an isolated pair of neutral O and Rh atoms, lowest electronic state found, head-on collision, by centre-of-mass energy by scalar-relativistic LDA (remark: not checked against measurements) → minimum approach distance at an energy of 1000 eV 0.4454 Å, minimum approach distance at an energy of 3000 eV 0.2905 Å
gas-phase dissociative ionization e⁻ + ZnH(OEt) → Zn(OEt)⁺ + H + 2 e⁻ by B2GP-PLYP-D3(BJ)//ωB97X-D3(BJ) (remark: not checked against measurements) → thermodynamic energy threshold E_thr at 0 K 11.53 eV
gas-phase dissociation SiMe⁻ → Si⁻ + CH3 by ωB97M-V//ωB97X-D3(BJ) (remark: not checked against measurements) → dissociation energy at 0 K 2.45 eV
low-density a-InGaZnO₄ (ρ = 5.53 g/cm³), Zn atom (bonded to 4 O; 2.81 Å from the defect) at interstitial H (charge -1; as a hydroxyl; nearest metals Zn at 2.5 Å, Ga at 2.6 Å, In at 2.7 Å, Zn at 2.8 Å and Ga at 3.0 Å) by r2SCAN meta-GGA (remark: not checked against measurements; a learned potential made the glass; the structure isn't a minimum in HSE06; metals trap two of the electrons, and in HSE06 such forms are almost never as stable as charge +1; includes a lasting rearrangement of the glass; without the cell's charged background, about 0.2 eV higher per unit of positive charge; with the core hole its sign may differ) → initial-state zinc 1s core-electron binding energy minus its mean value in the film without defects 0.23 eV, initial-state Zn 1s core-level shift (CLS) from the same atom's binding energy in the pristine structure 0.15 eV
neutral Br atom interacting with a neutral Sb atom in vacuum, lowest electronic state found, classical scattering by the repulsive part of the potential, by centre-of-mass energy by scalar-relativistic Hartree-Fock (remark: not checked against measurements) → elastic momentum-transfer cross section Qm at 100 eV 5.20 Å², elastic momentum-transfer cross section Qm at 300 eV 3.21 Å², elastic momentum-transfer cross section Qm at 1000 eV 1.78 Å², elastic momentum-transfer cross section Qm at 3000 eV 0.926 Å²
atomic sulfur on the bare Cu(111) surface, coverage 1.14 per nm² by r²SCAN+rVV10 → shortest bond from adsorbate S to surface Cu 2.20 Å
H interstitial in amorphous In-Zn-O (In:Zn = 1:1), 28 sampled sites that can trap electrons, Fermi level at the conduction band minimum by r2SCAN meta-GGA (remark: a learned potential made the glass) → proportion of sites with a stable charge of +1 100 %
β-silicon nitride, V_N-V_Si, charge 0, spin 1/2, on the N site with 3 Si at a mean 1.73 Å, about Cs symmetry, nucleus: N with 3 Si at 1.70 to 1.75 Å, 2.7 Å from the atom with the most spin, mean of 2 alike by HSE06 hybrid DFT → principal component of A(¹⁴N) with the smallest absolute value 3.86 MHz, ¹⁴N principal hyperfine coupling constant (middle by magnitude) 3.92 MHz, largest-magnitude principal value of the ¹⁴N hyperfine tensor 11.8 MHz, core spin-polarisation contribution to the ¹⁴N Fermi contact term -2.38 MHz
Hf₀.₂₅Zr₀.₇₅O₂ in the tetragonal P42/nmc phase with 3.12% germanium substitution on the cation sublattice, stress-free, one quasi-random Zr24Hf7GeO64 cell by DFT-LDA (remark: not checked against measurements) → short lattice constant of the pseudocubic cell 5.024 Å, pseudocubic lattice parameter bpc, with apc ≤ bpc ≤ cpc 5.025 Å, long-axis lattice parameter of the pseudocubic cell 5.096 Å
neutral Tc atom interacting with a neutral Os atom in vacuum, lowest electronic state found, relative to the separate atoms by scalar-relativistic PBE0 (remark: not checked against measurements) → interaction energy at a separation of 0.35 Å 10860.3 eV, interaction energy at a separation of 0.4 Å 7441.8 eV, interaction energy at a separation of 0.45 Å 5175.7 eV, interaction energy at a separation of 0.5 Å 3652.6 eV, interaction energy at a separation of 0.6 Å 1960.3 eV, interaction energy at a separation of 0.7 Å 1123.3 eV
the reaction CH2OH* → CH2* + OH* on Si-terminated PtSi(011) (axes b < a < c) by optB88-vdW//rev-vdW-DF2 (remark: the same calculation in rev-vdW-DF2 missed its lab check) → energy barrier for the surface reaction from the adsorbed initial state 0.61 eV
aqueous oxidation of the Si-Si bond of Si(OSiH3)(SiH3)(OH)-SiH3 (a cluster model of silicon with oxygen) by peracetic acid, 3 further explicit waters, etchant at 1 mol/L, an alternative to the lowest path found, one-step oxidation by ωB97M-V/SMD//B3LYP-D4 (remark: this method missed its lab check) → overall free-energy barrier ΔG‡ (25 °C, largest climb from the reactants or any earlier minimum) 84.7 kJ mol⁻¹